Calculated properties

A neutral Nb-site vacancy (v_Nb) (site 1 of 3) in NbVC (P3m1) (36 atoms per supercell, pure elements as reference) was studied in r2SCAN-L (remark: doubtful: it includes the strain energy of another functional's geometry), where its formation energy equals 4.2 eV.
A (010) slab of IrAsTe (thickness ≈ 12 Å) was studied in DFT-PBEsol, where its computed band gap Eg equals 0.5 eV.
LaRhAsO(1 0 0) (P4/nmm) (film thickness 6.1 Å) was studied in AM05, where its E_vac − EF equals 3.2 eV.
Within DFT (LDA), the (10-10) surface of IrNi5 (P-62m) (3.8 Å film) is found to have a magnetic moment of 0.6 Bohr magnetons per atom.
Al substituting for Mg in Mg4Pd3In (P4/mmm) (1 in 16) was studied in HISS, where its near-Fermi-level density of states (DOS, window half-width ≈ 0.4 eV) equals 0.277 states/eV per atom.
A neutral Mg-site vacancy (V_Mg) (next to 4 Ag, 8 Mg and 2 Zn) in Mg₅Ag₂Zn (Pbam) (32 atoms per supercell) was studied in DFT (LDA), where its near-Fermi-level density of states (DOS, window half-width ≈ 0.4 eV) equals 0.293 states/eV per atom.
A neutral O interstitial in HfTa3C2 (P63/mmc) (48-atom cell, from the pure elements) was studied in SevenNet-l3i5 (machine-learned potential), where its formation energy equals -3.8 eV.
A neutral Ta-site vacancy (V_Ta) in Ta₂RuPt (I4/mmm) (32 atoms per supercell) was studied in mBEEF, where its near-Fermi-level density of states (DOS, window half-width ≈ 0.4 eV) equals 0.696 states/eV per atom.
Within DFT-PBEsol, Sr₂IrAuIn₄ (Pm) is found to have an atomic volume of 24 Å³ per atom.
Within HSE03, Y5Bi4S (I4/m) is found to have a computed band gap Eg of 0.0 eV.
Within PET-OMat-S (machine-learned potential), Mg₂Pb₂SnS₅ (R3m) is found to have an incompressibility of 59 GPa.
A neutral Sc-site vacancy (V_Sc) in ScZn₂BiO₆ (R3) (40 atoms per supercell) was studied in r2SCAN+rVV10, where its computed largest energy gap near the Fermi level equals 1.211 eV and its computed energy separation between the highest filled and lowest empty states equals 0.000 eV.
A neutral Ti vacancy (site 1 of 2) in Cr2Ti2NbN5 (I4mm) (50-atom cell) was studied in DFT-PBEsol (remark: not the ground state; doubtful), where its total spin moment ms of the cell equals 20.12 μ_B.
Cs₂KRhCl₆(1 1 0) (Fm-3m) (film thickness 14.9 Å) was studied in DFT-HSE06, where its computed band gap Eg equals 3.1 eV.
Within DFT-HSE06, Ru₇B₃ (P6₃mc) is found to have a near-Fermi-level density of states (DOS, window half-width ≈ 0.4 eV) of 0.607 states/eV per atom.
A neutral Ni-site vacancy (V_Ni) (site 2 of 3) in Ca₂MnNi₄As₃ (P-4m2) (30 atoms per supercell) was studied in SOGGA11 (remark: not the ground state), where its near-Fermi-level density of states (DOS, window half-width ≈ 0.4 eV) equals 0.682 states/eV per atom, its spin polarization near the Fermi level equals 4.55 %, its total spin moment ms of the cell equals 11.07 μ_B and its maximum site-projected spin moment equals 3.399 μ_B.